DFT results

Bi<sub>3</sub>S<sub>4</sub> in R-3m, no. 166 by HISS → density of states within about 0.4 eV of the Fermi level 0.284 states/eV per atom
NbRh<sub>3</sub>In<sub>2</sub> in P4/mmm, no. 123 by DFT (PBEsol) → density of states within about 0.4 eV of the Fermi level 0.548 states/eV per atom, shear modulus (Hill average) 76.29 GPa, Young's modulus (Hill average) 202.3 GPa, elastic constant C11 287.9 GPa, elastic constant C12 126.3 GPa, elastic constant C13 163.9 GPa